crystal & expt. & method & computed direct band gap [eV] \\
\hline
defect chalcopyrite Ga$_{2}$HgS$_{4}$ & smallest direct gap 2.84 eV (thiogallate, 300 K, optical) & PBE0 & 3.33 \\